Computed values

rVV10 predicts that AtIBr$_2$ (Cmc2$_1$) (at 2 GPa) has a longest At–X distance (X = first-shell neighbor) of 2.971 Å and a volumetric strain of -10.65 %.